Calculated properties

Q: What does r2SCAN+rVV10 on r2SCAN geometries give for the recoil ejection of SiH from the surface of slab of Si0.5Ge0.5(100)-(2×1) with one H at each end of every surface dimer (kick along the outward surface normal applied to SiH as a unit, 2 Si-Si and 1 Si-Ge surface bonds, Si 1.54 Å beneath the topmost atom, 1.22 nm² supercell, T = 0 K) (remark: not checked against measurements)?
A: The frozen-atom removal energy (to take neutral SiH far away with every atom frozen) is 7.10 eV.

Task: estimate the r2SCAN result for Pd on Si's site at the 90° Shockley partial in Si (space group Fd-3m) (Burgers vector 1/6⟨112⟩, line along ⟨110⟩, glide plane (111), core structure: glide set, with the single-period reconstruction, one defect per 15.4 Å of line) (remark: this method missed its lab check).
Answer: binding energy to the dislocation (positive if they attract, charge 0) 1.74 eV and binding energy to the dislocation (positive if they attract, charge -1) 1.76 eV

Task: estimate the rev-vdW-DF2 with HSE06 band edges result for a vanadium dopant on an aluminum site in ordered In0.25Al0.75P (space group #215) (chemically ordered alloy, elemental reservoirs (Δμi = 0 for all species)) (remark: not checked against measurements).
Answer: formation energy with Fermi level in mid gap 1.66 eV and most stable charge with Fermi level in mid gap 0.00 e

Q: What does ωB97M-V/SMD//B3LYP-D4 give for the oxidation by aqueous H2O2 of the Si–Si bond in silicon modeled as a SiH2(SiH3)–SiH3 cluster (stepwise oxidation mechanism, 2 additional explicit waters, etchant concentration 1 mol/L) (remark: this method missed its lab check)?
A: The electronic energy of the reactant complex relative to the separated reactants is -17.9 kJ/mol, the electronic energy of the first transition state relative to the separated reactants (Si-O forms) is 73.4 kJ/mol, the electronic energy of the intermediate relative to the separated reactants (with the bond whole) is 67.3 kJ/mol, the electronic energy of the second transition state relative to the separated reactants (Si-O forms, Si-Si breaks and O-O breaks) is 73.8 kJ/mol and the electronic energy of the product complex relative to the separated reactants is -515.5 kJ/mol.

Q: What does harmonic transition-state theory on RPBE//rev-vdW-DF2 give for *HCHO → *HCO + *H on Mo(110) predosed with chlorine to 8.9 atoms nm⁻² (periodic surface cell of 1.12 square nanometres) (remark: the layer rearranges into a higher form than its reference, and a lower one may exist; the reactant is unbound in this method, so this means little)?
A: The log10 of the forward rate constant in s⁻¹ (200 °C) is 6.8, the log10 of the forward rate constant in s⁻¹ (300 °C) is 7.9 and the log10 of the forward rate constant in s⁻¹ (400 °C) is 8.7.

Q: What does PBEsol on r2SCAN geometries give for the Zr_{Al} defect in AuAl2 (space group #225) (remark: not checked against measurements)?
A: The solution energy (against bulk Zr and bulk Al) is 0.68 eV.

Q: What does PBEsol on HSE06 geometries give for the Ru_{Zr} defect in monoclinic ZrO2 (charge -3, spin 1/2, about C1 symmetry, nucleus: O with 2 Zr at 1.92 to 2.00 Å, 2.89 Å from the atom with the most spin) (remark: this charge is never the stable one; the sign means little, as η is near 1)?
A: The quadrupole coupling eQVzz/h of ¹⁷O is 1.16 MHz.

Q: What does optB88-vdW on rev-vdW-DF2 geometries give for an ordered monolayer of the phosphonic acid C12H24F3O3P (R-PO(OH)2 → RPO3H* + ½ H2, R = 12,12,12-trifluorododecyl) on bare (111)-oriented aluminum surface (molecular coverage 4.84 nm⁻², 1 per periodic cell) (remark: not checked against measurements; a thicker slab binds a little more weakly)?
A: The reaction energy per molecule (from the uncoated surface and the gas, negative if favourable) is -4.00 eV.

Task: estimate the rev-vdW-DF2//r2SCAN+rVV10 result for the etch step *GaBr2 + HBr(g) → *GaBr2-Br + H (on 1 As), where Br is shared with In (HBr splitting its H-Br bond; once the site has reacted with 2 HBr) on bare (110)-oriented In0.5Ga0.5As substrate (lateral cell size: 1.46 nm²) (remark: not checked against measurements; the alloy is an ordered stand-in; the molecule first splits at other atoms).
Answer: activation barrier (from an intermediate) 0.93 eV, transition-state energy (relative to the separated reactants) -0.18 eV and reverse barrier (from an intermediate) 1.16 eV

Q: What does PBEsol on HSE06 geometries give for the (Al_{Zr} + N_{O}) complex in ordered Hf0.5Zr0.5O2 (space group #7) (polar orthorhombic phase, Hf and Zr in alternate (001) planes, charge -1, spin 1/2, on the O site with 1 Hf and 2 Zr at a mean 2.11 Å, about C1 symmetry, nucleus: Zr with 6 O at 2.02 to 2.35 Å and 1 N at 2.25 Å, 2.25 Å from the atom with the most spin) (remark: the isotropic part lacks core polarization)?
A: The axial ⁹¹Zr hyperfine coupling b (A∥ = a + 2b) is -0.82 MHz.

Task: estimate the HSE06 ΔSCF on r2SCAN+rVV10 geometries result for an N atom (in C2CoNO3; bonded to O and Co) of the adsorbed product of the step Co(CO)3(NO) → Co(CO)2(NO)* + CO on monoclinic HfO2(-111) hydroxylated to 2.3 bridged and 2.3 terminal OH groups/nm² (adsorbed at an areal density of 0.76/nm²) (remark: its lab check passed, but had no case like this; the product may have lower forms; less sure, as electrons probably drifted into a level that the hole pulls down).
Answer: core-level N 1s binding energy (from the vacuum level of the adsorbate-free surface, calibrated to one measured line) 406.80 eV

Q: What does binary-encounter-Bethe (BEB) theory on G0W0 levels//ωB97X-D3(BJ) give for gaseous Ca(OH) (name: hydroxocalcium) (remark: not checked against measurements)?
A: The electron energy at the peak of the ionization cross section is 46 eV.

Q: What does r2SCAN+rVV10 give for a C atom (in C2H5OSi; bonded to 3 H and C) of the adsorbed product of the step O-H* + (O)2Si(OEt)2* → (O)3Si(OEt)* + EtOH (earlier: Si(OEt)4 binds at O-H and loses OEt as EtOH, then the grafted group loses OEt as EtOH to another O-H) on a-SiO2 (4.1 OH/nm²) (adsorbed at an areal density of 0.69/nm²) (remark: one small patch, and a learned potential made the glass; the surface is metastable, as it has a lower form; the product may have lower forms)?
A: The bond length C-H is 1.09 Å, the bond length C-C is 1.51 Å and the height above the adsorbate-free surface's top heavy atom is 3.0 Å.

Task: estimate the PBEsol on HSE06 geometries result for Hf on Al's site next to a vacancy of Al in θ-Al2O3 (space group C2/m) (charge -1, spin 1/2, on the Al site with 4 O at a mean 1.77 Å and the Al site with 6 O at a mean 1.93 Å, about Cs symmetry, nucleus: Hf with 6 O at 1.98 to 2.17 Å, part of the defect, 6.58 Å from the atom with the most spin).
Answer: net spin on the atom (in its Voronoi cell) 0.000 electrons

Task: estimate the RPBE on r2SCAN geometries result for beryllium diffusing by the vacancy mechanism in Ta2C (space group #164) (replacing tantalum, with a tantalum-site vacancy as its partner) (remark: the same calculation in r2SCAN missed its lab check).
Answer: activation energy of diffusion at a fixed vacancy concentration 2.24 eV

Task: estimate the r2SCAN+rVV10 result for a single manganese adatom at the B-type step edge, with its triangular microfacet, on osmium (0001).
Answer: distance to the nearest Os atom (at the step's foot) 2.56 Å, Bader charge (at the step's foot) 0.72 e and magnitude of its Hirshfeld spin moment (at the step's foot) 4.19 μB

Q: What does ωB97X-D3(BJ) give for the gas-phase reaction Al(CH3CH(CH3)O)(CH3)Cl + HCl → Al(CH3CH(CH3)O)Cl2 + CH4?
A: The Al-C distance (reacting bond in the first reactant) is 1.93 Å, the Al-C Mayer bond order (reacting bond in the first reactant) is 1.13, the Hirshfeld charge on the Al in the first reactant is 0.60 e, the H-Cl distance (reacting bond in the second reactant) is 1.28 Å and the H-Cl Mayer bond order (reacting bond in the second reactant) is 0.99.

Q: What does r2SCAN give for a free-standing (100) slab, 0.66 nm thick, of TaN (space group #225) (3-layer slab)?
A: The relaxed interlayer spacing (layers 1 and 2 from the top) is 2.220 Å and the relaxed interlayer spacing (layers 2 and 3 from the top) is 2.220 Å.

Task: estimate the LAK on r2SCAN geometries result for an O atom (bonded to 3 Ga; to 1 In and 2 Ga without the defect; 2.57 Å from the defect) at interstitial H (charge -1; as a hydroxyl; nearest metals Ga at 2.3 Å, Ga at 2.5 Å, Ga at 2.6 Å, Ga at 2.7 Å and Ga at 2.7 Å) in amorphous In-Ga-O with In:Ga = 1:5 (remark: such values missed their lab check; a learned potential made the glass; metals trap two of the electrons, and in HSE06 such forms are almost never as stable as charge +1; includes a lasting rearrangement of the glass).
Answer: quadrupole coupling C_Q of ¹⁷O -4.19 MHz

Task: estimate the PBEsol result for a 3-atom rhenium cluster on the bare (001) face of β-Mo2N (most stable configuration found, no reaction with the surface) (remark: the same calculation in r2SCAN+rVV10 missed its lab check; rests on an intact structure that is metastable against reacting with the surface).
Answer: binding energy per atom against isolated adatoms (positive if bound) 0.66 eV, energy to detach one atom as an isolated adatom 1.43 eV, energy per atom relative to the bulk metal 2.10 eV and binding energy per atom against free atoms (positive if bound) 6.69 eV

Q: What does rev-vdW-DF2 give for an ordered monolayer of the thiol C11H25NS (R-SH → RS* + ½ H2, R = 11-aminoundecyl) on clean (110) facet of RuAl (molecular coverage 3.99 nm⁻², 1 per periodic cell) (remark: this kind of calculation missed its lab check; r2SCAN+rVV10's magnetism here may be an artefact; such tilts were far too large)?
A: The tilt of the tails from the surface normal is 45 degrees.

Task: estimate the HSE06-D3(BJ) on r2SCAN+rVV10 geometries result for a pair of identically oriented GaSe monolayers stacked as AbbA BccB (vertical pressure Pz = 4 GPa, site labels in bottom-up order, uppercase anions) (remark: not checked against measurements).
Answer: electrostatic potential step (vacuum above minus below) -40.1 mV

Task: estimate the HSE06-D3(BJ)//r2SCAN+rVV10 result for the reaction Zn(C2H5)2(g) → ZnC2H5* + C2H5* (dissociative adsorption; ZnC2H5 goes to the Ga rest atom and C2H5 to the Ga adatom) at an adatom and the nearest rest atom (bare Ga and bare Ga) on bare GaN(0001)-2×2 surface with Ga adatoms (1.05 nm² simulation cell) (remark: not checked against measurements; one fragment hasn't reached its own site; other bonds change too).
Answer: reaction energy (from the separated reactants to the product) -2.27 eV

Task: estimate the r2SCAN + harmonic transition-state theory result for Si4O5N2/Si(001) interface with a nearby oxygen vacancy (1.3 Å into the Si from interface 2, total charge +1, reaction: Si-H-Si → Si-Si + H on a nearby anion) (remark: one path at one site in one model; the products have a lower arrangement; only H's modes are counted; no tunnelling; not checked against measurements).
Answer: kinetic isotope effect on the reverse rate, hydrogen over deuterium (at 125 °C) 3.1 and kinetic isotope effect on the reverse rate, hydrogen over deuterium (at 400 °C) 2.0

Task: estimate the rev-vdW-DF2 result for SiHI2 adsorbed on Si-terminated IrSi(011) (axes b < a < c) precovered with 2.5 CH2CHCH2 per nm² (periodic surface cell of 1.57 square nanometres) (remark: the layer rearranges into a higher form than its reference, and a lower one may exist).
Answer: shortest bond from adsorbate Si to surface Ir 2.29 Å, shortest bond from adsorbate H to surface Ir 1.81 Å, shortest bond from adsorbate I to surface Si 2.83 Å, longest I-Si bond length within the adsorbate 2.66 Å and Si-H bond length within the adsorbate 1.67 Å

Q: What does r2SCAN ΔSCF on r2SCAN+rVV10 geometries give for a C atom (in C2H5Zn; bonded to 2 H, C and Zn) of the adsorbed product of the step ZnEt2 → ZnEt* + Et* on bare (100)-oriented copper surface (adsorbed at an areal density of 0.99/nm²) (remark: its lab check passed, but had no case like this; the product may have lower forms)?
A: The core-level C 1s binding energy (from the Fermi level, calibrated to one measured line) is 283.11 eV.

Task: estimate the optB86b-vdW result for the ZrSSe-on-SnSe2 bilayer, AbC BcA stacked, with the ZrSSe layer ordered Se-Zr-S upward (atomic planes listed from the bottom, A/B/C for anions, layers strained to share one in-plane unit cell) (remark: not checked against measurements).
Answer: valence band maximum relative to the vacuum above -5.829 eV and conduction band minimum relative to the vacuum above -5.322 eV

Q: What does rev-vdW-DF2 give for an ordered monolayer of the thiol C6H6S (R-SH → RS* + ½ H2, R = phenyl) on bare (110)-oriented niobium surface (molecular coverage 4.34 nm⁻², 2 per periodic cell) (remark: not checked against measurements)?
A: The reaction energy per molecule (from the uncoated surface and the gas, negative if favourable) is -3.06 eV, the reaction energy per area (from the uncoated surface and the gas, negative if favourable) is -13.3 eV/nm² and the work function of the uncoated surface is 4.70 eV.

Task: estimate the ωB97X-D3(BJ) result for the reactant adduct in the vapor-phase protolysis step Al(CH3)(NH2)2 + NH3 → Al(NH2)3 + CH4 (spin singlet).
Answer: H-C distance (bond that the reaction forms) 3.10 Å and H-C Mayer bond order (bond that the reaction forms) 0.00

Q: What does r2SCAN give for an O atom (bonded to 1 In and 2 Ga; 2.64 Å from the defect) at an O vacancy (charge +2; the missing O was bonded to 3 In and 1 Ga; nearest metals In at 2.0 Å, In at 2.0 Å, Ga at 2.2 Å, In at 2.6 Å and Ga at 3.7 Å) in amorphous In-Ga oxide (In:Ga = 3:1) (remark: such values missed their lab check; a learned potential made the glass)?
A: The quadrupole coupling C_Q of ¹⁷O is 5.07 MHz and the field-gradient asymmetry η is 0.74.

Q: What does PBE0-D3(BJ)/SMD//B3LYP-D4 give for the H2C2O4-mediated scission of the Mo–O bond of the MoO3 cluster model MoO2(OH)-OMoO2OH in water (pathway with the entering group first bound to the metal, at 1 M etchant with 3 more explicit waters) (remark: this method missed its lab check; includes the metal's uptake of water; the metal may hold too few waters; forms with a further bridge, which can be much lower, were left out)?
A: The Gibbs energy of the reactant complex relative to the separated reactants (25 °C) is 19.5 kJ/mol, the Gibbs energy of the first transition state relative to the separated reactants (Mo-O forms, 25 °C) is 38.4 kJ/mol, the Gibbs energy of the first intermediate relative to the separated reactants (with the bond whole and a new group other than water on the metal, 25 °C) is -5.2 kJ/mol, the Gibbs energy of the second intermediate relative to the separated reactants (with the bond whole and a new group other than water on the metal, 25 °C) is -10.4 kJ/mol, the Gibbs energy of the third transition state relative to the separated reactants (Mo-O breaks, 25 °C) is 20.0 kJ/mol and the Gibbs energy of the product complex relative to the separated reactants (25 °C) is -2.3 kJ/mol.

Q: What does DD-PBE0 on HSE06 geometries give for the Ag_{Ga} defect in GaAs (charge -1, spin 1/2, about C1 symmetry, nucleus: Ga with 4 As at 2.43 to 2.47 Å, 2.43 Å from the atom with the most spin) (remark: sensitive to the k-mesh; the isotropic part lacks core polarization)?
A: The isotropic ⁶⁹Ga hyperfine coupling a is -22.1 MHz and the axial ⁶⁹Ga hyperfine coupling b (A∥ = a + 2b) is 2.29 MHz.